* (001)-oriented Ti$_2$Sn surface (space group Cmcm), thickness t = 6.6 Å: r²SCAN+D3(BJ) work function 4.21 eV